Q: What does rev-vdW-DF2 give for AlH$_{3}$(N(CH$_{3}$)$_{3}$) adsorbed on the Ru (0001) facet?
A: The nearest-neighbour Al_ads–Ru_surf distance is 2.44 Å, the nearest-neighbour H_ads–Ru_surf distance is 1.71 Å, the internal Al-N bond length of the adsorbate is 2.00 Å, the internal C-N bond length of the adsorbate is 1.49 Å and the longest aluminum-hydrogen bond length in the adsorbate is 1.87 Å.